Computed values

RPBE on rescaled rev-vdW-DF2 geometries gives In substituting for one Co atom at a depth of 0.7 Å in Si-terminated CoSi2(111) (In does not stay on-site when relaxed) (remark: the same calculation in rev-vdW-DF2 missed its lab check on pure metals; the thin clean slab is slightly more stable with its upper planes slid; reference state: metastable, as a structure with a displaced host atom lies lower) an energy change on moving the impurity to this site from an equivalent site 3.8 Å below the surface of -2.70 eV. optB88-vdW//r2SCAN+rVV10 gives the reaction O-H* + HfCl4 → O-HfCl3* + HCl at a full inhibitor layer of aniline (bound by aniline + OH* → C6H6N* + H2O; 4.5 per nm²), less one molecule per cell, on amorphous Al2O3 with 7.2 OH per nm² (1.11 nm² cell) (remark: not checked against measurements; one patch of a glass that a learned potential made; the slab has a lower form) a reaction energy between isolated reactants and isolated products of -0.63 eV. DFT-PBEsol gives antipolar orthorhombic (Pbca) Hf0.5Zr0.5O2 with Ca on 3.12% of the cation sites and compensating vacancies on 1.56% of the O sites (clamped to the polar phase's (001) plane at +3% biaxial strain, in its own lowest orientation, one quasi-random Zr16Hf15CaO63 cell) (remark: not checked against measurements) a smallest pseudocubic lattice constant of 4.898 angstrom, an intermediate pseudocubic lattice parameter of 5.190 angstrom and a longest pseudocubic lattice parameter of 5.402 angstrom. PBE0-D3(BJ) on r2SCAN+rVV10 geometries predicts that one Ar atom in borosilicate glass (BSG) with 4 B atoms per 15 Si atoms (Si30B8O72 cell) (at the minimum-energy site of one simulation cell, centre 3.02 Å from the closest atom of the guest-free glass, closest contact Ar···O = 3.20 Å) (remark: not checked against measurements; the glass is a bond-switching model) has an E_sol (vs. free gas, < 0 if bound) of -0.20 eV. DFT-r2SCAN predicts that a Zn atom (bonded to 4 O; 3.76 Å from the defect) at an O vacancy holding two H (charge +2; as one H on metal and a hydroxyl; the missing O was bonded to 2 Ga and 1 Zn; nearest metals Ga at 1.7 Å, Zn at 1.9 Å, Ga at 2.5 Å, Ga at 3.1 Å and In at 3.5 Å) in amorphous oxide with a metal composition of In:Ga:Zn = 1:3:2 (remark: such values missed their lab check; a learned potential made the glass) has a ⁶⁷Zn quadrupolar coupling constant C_Q of 23.7 MHz and an electric-field-gradient (EFG) asymmetry η of 0.75. optB88-vdW//rev-vdW-DF2 gives RhO(MeCp) adsorbed on Rh(111) (remark: the same calculation in rev-vdW-DF2 missed its lab check) an energy of formation from Rh(s), CH4(g), H2O(g) and H2(g) of 5.78 eV. scalar-relativistic r2SCAN gives an isolated pair of neutral Fe and Ir atoms (lowest electronic state found, the interaction energy over the bare nuclei's repulsion) (remark: not checked against measurements) a φ(r = 0.3 Å) of 0.114, a φ(r = 0.35 Å) of 0.0877, a φ(r = 0.4 Å) of 0.0678, a φ(r = 0.45 Å) of 0.0533, a φ(r = 0.5 Å) of 0.0425 and a φ(r = 0.6 Å) of 0.0275. r2SCAN+rVV10 gives tetragonal (P42/nmc) Hf0.5Zr0.5O2 with Al on 6.25% of the cation sites and compensating vacancies on 1.56% of the O sites (clamped to the polar phase's (001) plane at +1% biaxial strain, in its own lowest orientation, one quasi-random Hf15Zr15Al2O63 cell) (remark: the tetragonal cell is distorted, and is tetragonal only on average) a cell volume normalised by the number of cation sites of 33.85 Å3 and a half the trace of the in-plane stress tensor (tensile positive) of 2.1 GPa. RPBE predicts that diffusion of Ta along the fcc Cu Σ5 (310)[001] symmetric tilt GB (remark: the same calculation in r2SCAN missed its lab check) has an E(substitutional Ta) − E(most stable Ta state there) of 0.00 eV, an energy of substitutional Ta paired with an Cu-site vacancy, relative to the lowest-energy Ta state there of 0.60 eV and an E(Ta interstitial or interstitialcy) − E(most stable Ta state there) of 0.31 eV. DFT-r2SCAN gives the recoil ejection of SiF3 from the surface of Si(111), with one H on each top Si atom, then modified (added HF: 2.6 per nm²) (kick along the outward normal to the group SiF3 as a whole, which has 1 Si-Si bond to the surface and whose Si lies 0.65 Å below the highest atom, 1.15 nm² cell at 0 K) a length of its Si-Si bond to the surface (before the kick) of 2.32 Å, a mean Si-F bond length within the group (before the kick) of 1.59 Å and a total QTAIM charge of the group prior to recoil of -0.44 e. r2SCAN+rVV10 gives the reaction Ru(tmm)(CO)3 → C7H5O3Ru* + H* (by C-H scission; Ru(tmm)(CO)3 = tricarbonyl(trimethylenemethane)ruthenium) at a full inhibitor layer of acetic acid (bound by AcOH → C2H3O2* + ½ H2; 7.4 per nm²), less one molecule per cell, on clean W(110) surface (A = 1.48 nm² per cell) (remark: not checked against measurements) a reaction energy to the adsorbed products, relative to the separated reactants of 2.46 eV. PBEsol + Boltzmann transport with a constant mean free path predicts that rhombohedral CaIr3Si7 in R-3c (r2SCAN-optimized geometry) (remark: the same calculation in r2SCAN missed its lab check) has a 295 K Hall concentration (unsigned, from the mean Hall coefficient) of 1.48 ×10²² cm⁻³ and a Hall mobility μ_H at 295 K per nanometer of mean free path of 1.36 cm2/V·s. DFT-r2SCAN gives an O atom (bonded to 3 Ga; 3.98 Å from the defect) at interstitial H (charge +1; as a hydroxyl; nearest metals Ga at 2.3 Å, Ga at 2.4 Å, Zn at 2.4 Å, Ga at 2.7 Å and Ga at 2.8 Å) in a-GaZnO (Ga:Zn = 5:1) (remark: such values missed their lab check; a learned potential made the glass) a ¹⁷O quadrupole coupling C_Q (eQV_zz/h) of 5.61 MHz and an electric-field-gradient (EFG) asymmetry η of 0.41. LAK ΔSCF on r2SCAN geometries gives an In atom (with a share of the trapped electrons; neighbours O at 2.13, 2.25, 2.29 and 2.64 Å; nearest metal In at 2.85 Å; 1.93 Å from the defect) at an O vacancy holding one H (charge -1; as H on metal; the missing O was bonded to 2 In and 1 Ga; nearest metals In at 1.9 Å, Ga at 1.9 Å, In at 2.1 Å, Zn at 3.9 Å and Zn at 3.9 Å) in InGaZnO4 (amorphous, low density, 5.53 g/cm³) (remark: not checked against measurements; a learned potential made the glass; metals trap two of the electrons, and in HSE06 such forms are almost never as stable as charge +1; without the cell's charged background, about 0.2 eV higher per unit of positive charge) a ΔBE(In 3d) relative to the In mean in the defect-free film of -0.10 eV. HSE06-D3(BJ)//r2SCAN+rVV10 gives the etch step CH3Cl(g) → CH3 (on 1 O) + Cl (on 1 Hf) (CH3Cl breaking its C-Cl bond) on bare a-HfO2 (surface area of 1.19 nm² per cell) (remark: not checked against measurements; one patch of a glass that a learned potential made) an E_ads of the reactant prior to reaction (more negative = stronger binding) of -1.07 eV and an energy of the product relative to the separated reactants of -1.86 eV. r2SCAN+rVV10 predicts that substoichiometric polar Pca2_1 Hf0.25Zr0.75O2 with uncompensated oxygen vacancies occupying 4.69% of the O sublattice (fully relaxed, one Zr24Hf8O61 special quasirandom structure (SQS), single-domain, x_1 along the long axis and x_3 along P, with P referenced to fluorite) (remark: not checked against measurements) has a piezoelectric tensor component d33 of -5.4 pm/V, a piezoelectric tensor component d31 of -1.2 pm/V, a piezoelectric tensor component d32 of -2.4 pm/V, a piezoelectric tensor component d15 of -2.3 pm/V, a piezoelectric tensor component d24 of 7.6 pm/V and an effective d33,f of a film clamped by its substrate, along c of -6.65 pm/V. rev-vdW-DF2 gives H2 adsorbed on Mo(110) precovered with 8.0 O per nm² (1.12 nm² cell) a Bader charge on the adsorbate (net) of 0.00 e, an adsorbate-induced work function change of -0.02 eV and a highest harmonic vibrational frequency of the adsorbate of 4270 1/cm. harmonic transition-state theory on RPBE//rev-vdW-DF2 gives the reaction of adsorbed RuF5 with adsorbed BH2 to form adsorbed RuF4 and BH2F on Ru(0001) (remark: a bond is so stretched that an adsorbate may be little more than its pieces; further bonds break past the saddle) a log10(k_rev/s⁻¹) at 300 °C, per site at unit coverages of -4.9. RPBE//rev-vdW-DF2 gives the reaction of adsorbed H2 with adsorbed I to give adsorbed HI and adsorbed H on the Si-terminated (112) surface of tetragonal MoSi2 (remark: not checked against measurements) a ΔE_rxn (species adsorbed separately) of 0.86 eV. r2SCAN+rVV10 gives the Rh(111)/wz-GaN(0001)/Rh(111) heterostructure under short-circuit conditions (single-domain slab with 8 cation planes, fcc rhodium strained to fit it, atomically abrupt interfaces, plane 1 at the tail end of the polarization vector) (remark: not checked against measurements) a mean Bader charge per cation in cation plane 1 of 1.60 e, a mean Bader charge per cation in cation plane 2 of 1.62 e, a mean Bader charge per cation in cation plane 3 of 1.62 e, a mean Bader charge per cation in cation plane 4 of 1.62 e, a mean Bader charge per cation in cation plane 5 of 1.62 e and a mean Bader charge per cation in cation plane 6 of 1.62 e. PBE0-D3(BJ) on r2SCAN+rVV10 geometries gives the reaction Si-C + HF → Si-F + H-C of one molecule with one Si-C bond in hydrogenated amorphous silicon carbonitride (SiCN:H) with 21% H (modelled as Si46N32C26H28) (at one 1.88 Å bond picked as typical, with the attacked Si bonded to 4 C, and the leaving C to 1 H and 3 Si at angles of 92°, 113° and 137° to the bond) (remark: barely checked against measurements; the glass is a bond-switching model; this glass's gap and easiest reactions may be those of defects; probably about 0.2 eV too low, to judge by coupled cluster on molecules; the highest of 2 saddles) a saddle-point energy (isolated molecule + pristine glass taken as zero) of 0.98 eV and an E_act with respect to the molecule's most favorable state next to the bond of 1.02 eV. ωB97M-V/SMD//B3LYP-D4 with no outer waters predicts that the [BiCl4(H2O)2]⁻ anion in water (octahedral structure, 2S + 1 = 1) has an orbital energy of the HOMO of -8.899 eV, an E_LUMO (possibly a diffuse state) of 0.598 eV, a continuum solvation free energy ΔG_solv of -263.7 kJ/mol and a dipole moment about the center of mass of 9.26 D. LC-ωPBE-D3(BJ)/SMD//B3LYP-D4 gives the wet-etch reaction in which aqueous F⁻ breaks the Si-Si bond of silicon modeled as a Si(OH)2F-SiH3 cluster (explicit solvation by 3 further H2O, 1 mol dm⁻³ etchant, by an associative mechanism) (remark: this method missed its lab check; the change with temperature is unreliable) a log₁₀(k_TST/s⁻¹) per bond (80 °C, [etchant] = 1 M) of 0.0. r2SCAN + Boltzmann transport with electron-phonon scattering predicts that B2 ScCd in Pm-3m (remark: this method missed its lab check on Hall coefficients for a constant mean free path; may not be converged) has an ordinary Hall coefficient for ω_cτ ≪ 1 at 295 K (R_H < 0 for electrons) of 0.134 ×10⁻¹⁰ m³/C and a 295 K carrier Hall mobility (phonon scattering only) of 0.73 cm2/V·s.